DFT (r2SCAN) run on Ni3Si4 [C2/m] finished: DOS near EF (about ±0.4 eV) = 0.305 states/eV per atom
DFT (r2SCAN) run on monoclinic Y8Sb3Te4 [C2/m, no. 12], S substituting for Te (S_{Te}) (site 3 of 3), site fraction 1/8 finished: DOS near EF (about ±0.4 eV) = 0.453 states/eV per atom
DFT (r2SCAN) run on orthorhombic platinum germanide (Pt2Ge) [Pnma, no. 62] finished: DOS near EF (about ±0.4 eV) = 0.229 states/eV per atom
hybrid DFT (HSE06) run on hexagonal ScPd2Zn3 intermetallic [P6/mmm, no. 191], In substituting for Zn (In_{Zn}), site fraction 1/18 finished: DOS near EF (about ±0.4 eV) = 0.455 states/eV per atom